r²SCAN + one-dimensional multiphonon theory with HSE06 coupling gives Ru(Ti) in rutile TiO2 (overall spin moment 1 μB when the defect charge is +3, 2 μB when it is +2) (remark: depends on the cell's size; the host also self-traps holes; from an extrapolated curve; such values missed their lab check badly, and real capture can be far faster) a direct multiphonon-emission cross section for valence-band hole capture at 300 K, q = +2 of 1.2e-17 cm².
HISS + one-dimensional multiphonon theory with HSE06 coupling predicts that the C(Si)–Bi(Si) center in diamond cubic Si (Fd-3m) (overall spin moment 1 μB when the defect charge is 0, 0 μB when it is -1) (remark: such values missed their lab check badly, and real capture can be far faster) has an electron capture cross section by direct multiphonon emission at 300 K for the defect in charge state 0 of 2.9e-14 cm².
HSE06 + one-dimensional multiphonon theory gives the V(C)–N(C) center in 4H-SiC (P63mc) (hexagonal and quasi-cubic C sites, net spin 0 μB at charge +1 and 1 μB at charge 0, metastable configuration at charge +1) (remark: other routes probably dominate; such values missed their lab check badly, and real capture can be far faster) a direct multiphonon-emission cross section for valence-band hole capture at 300 K, q = 0 of 1.4e-19 cm², a direct multiphonon-emission cross section for valence-band hole capture at 150 K, q = 0 of 7.3e-20 cm², a direct multiphonon-emission cross section for valence-band hole capture at 450 K, q = 0 of 3.6e-19 cm², a direct multiphonon rate coefficient for hole capture at T = 300 K into the defect with initial charge q = 0 of 1.3e-12 cm³/s and a thermal activation energy of σp near 300 K, hole capture by the defect in charge state 0 of 0.05 eV.
HISS + one-dimensional multiphonon theory with HSE06 coupling gives the Zn(Ga)–Sn(In) center in ZnGaInO4 (P2/m) (ordered cation arrangement, at the In site with 6 O nearest neighbours, mean distance 2.19 Å, net magnetization 1 μB in charge state +1 and 0 μB in charge state 0) (remark: such values missed their lab check badly, and real capture can be far faster) a direct multiphonon-emission cross section for valence-band hole capture at 300 K, q = 0 of 4.9e-16 cm².
r²SCAN + one-dimensional multiphonon theory with HSE06 coupling gives Ni(i) in baddeleyite-type HfO2 (overall spin moment 1 μB when the defect charge is -1, 0 μB when it is -2) (remark: one charge is never the lowest (negative U); one vibration describes it poorly; such values missed their lab check badly, and real capture can be far faster) an electron capture cross section by direct multiphonon emission at 300 K for the defect in charge state -1 of 4.1e-20 cm².
DD-r²SCAN + one-dimensional multiphonon theory with HSE06 coupling gives the P(N)–Ca(Ga) center in wurtzite GaN (P63mc) (total magnetic moment 0 μB for q = +3 and 1 μB for q = +2, metastable configuration at q = +3) (remark: it has rearranged away from the named sites; one charge is never the lowest (negative U); the same atoms are lower as another defect; the repulsion is overstated; such values missed their lab check badly, and real capture can be far faster) a direct multiphonon-emission cross section for valence-band hole capture at 300 K, q = +2 of 1.7e-19 cm².
HSE06 + one-dimensional multiphonon theory gives the V(N)–Ti(Si) center in beta-Si3N4 (on N bonded to 3 Si at 1.73 Å on average, magnetization 0 μB per cell at charge +1 and 1 μB per cell at charge 0) (remark: depends on where the coupling is taken; such values missed their lab check badly, and real capture can be far faster) a direct multiphonon-emission cross section for valence-band hole capture at 300 K, q = 0 of 2e-18 cm², a direct multiphonon-emission cross section for valence-band hole capture at 150 K, q = 0 of 1.6e-18 cm², a direct multiphonon-emission cross section for valence-band hole capture at 450 K, q = 0 of 3.5e-18 cm², a direct multiphonon rate coefficient for hole capture at T = 300 K into the defect with initial charge q = 0 of 2.3e-11 cm³/s and a thermal activation energy of σp near 300 K, hole capture by the defect in charge state 0 of 0.02 eV.
DD-r²SCAN + one-dimensional multiphonon theory with HSE06 coupling predicts that Zn(In) in bixbyite In2O3 (Ia-3) (on In bonded to 6 O at 2.19 Å on average, magnetization 2 μB per cell at charge +1 and 1 μB per cell at charge 0) (remark: the same atoms are lower as another defect; from an extrapolated curve; other routes probably dominate; such values missed their lab check badly, and real capture can be far faster) has an electron capture cross section by direct multiphonon emission at 300 K for the defect in charge state +1 of 3e-18 cm².